| crystal | system | theory | remark | s-orbital spin population in the atom's PAW sphere [electrons] | p contribution to the atom's net spin in its projector augmented-wave (PAW) sphere [electrons] | d-orbital spin population in the atom's PAW sphere [electrons] |
|---|---|---|---|---|---|---|
| low-density amorphous structure of InGaZnO4 at 4.75 grams per cubic centimetre | Ga atom (neighbours O at 1.82, 1.82, 1.88 and 1.89 Å; nearest metal Ga at 2.93 Å; 3.99 Å from the defect) at an O vacancy holding one H (charge 0; as H on metal; the missing O was bonded to 1 In, 1 Ga and 1 Zn; nearest metals In at 2.1 Å, Zn at 2.1 Å, Ga at 3.0 Å, Ga at 3.5 Å and Zn at 3.7 Å) | LAK on r2SCAN geometries | a learned potential made the glass; this form is never the stable one in HSE06 | 0.001 | 0.001 | 0.001 |